First-principles data

crystal  space group  method  density of states N(E) averaged over approximately EF ± 0.4 eV [states/eV per atom]
tetragonal Pd₁₂InSb₃  P4/mmm  DFT (r2SCAN)  0.437
cubic MgPtCuIn  F4̄3m  WC  0.315